Computed values

When BaMgPd2Cd2 in #164 is calculated with PET-OMAD-S (machine-learned potential), the bulk modulus B is 55 GPa.
When Bi2Sb2S3 in #166 is calculated with rVV10, the bulk modulus B is 41 GPa.
We ran PET-MAD-S 1.6 (machine-learned potential) on IrRhZnAl in #216 and found that its bulk modulus B is 198 GPa.
We ran PET-OMat-S (machine-learned potential) on Ga4AlBN2As4 in #8 and found that its bulk modulus B is 85 GPa.
We ran PBEsol on YZr2Rh3 in #123 and found that its bulk modulus B is 143 GPa.
We ran r2SCAN on CdB2GeO6 in R-3 and found that its bulk modulus B is 167 GPa.
We ran PBEsol on ZrVAl2 in I4/mmm and found that its bulk modulus B is 126 GPa.
We ran PBEsol on Li2MgTiSe4 in I-4 and found that its bulk modulus B is 33 GPa.